According to r²SCAN+rVV10 on r²SCAN geometries, cleavage along a (111) plane doped with Re at Ir sites in Ir (Fm-3m) (rhenium sheet concentration 3.91/nm², equivalent to 1 in every 4 primitive planar cells, neutral supercell, split at an interlayer distance of 2.22 Å) (remark: not checked against measurements) has a relaxed work of separation W_sep (both surfaces combined) of 6.13 J/m^2. At the HSE06 on r²SCAN geometries level, decohesion between adjacent (100) planes in CaO (Fm-3m) (calcium and oxygen in the top layer of each fracture surface, split between planes spaced 2.40 Å apart) (remark: not checked against measurements) shows a work of cleavage into two relaxed (1×1) surfaces of 1.409 J/m^2. At the DFT-r2SCAN level, cleavage through a sheet of Be on Mo sites in the (100) plane of Mo (Im-3m) (2.52 Be per nm² or 1 per 4 primitive cells of the plane, neutral cell, cut between atomic planes 1.58 Å apart) (remark: not checked against measurements; r2SCAN probably overstates the clean faces' magnetism) shows a relaxed work of separation W_sep (both surfaces combined) of 6.19 J/m^2. According to RPBE on rescaled r²SCAN geometries, cleavage along a (100) plane doped with Mn at Cu sites in Cu (Fm-3m) (manganese sheet concentration 3.92/nm², equivalent to 1 in every 4 primitive planar cells, neutral supercell, split at an interlayer distance of 1.79 Å) (remark: not checked against measurements) has a relaxed work of separation W_sep (both surfaces combined) of 2.55 J/m^2.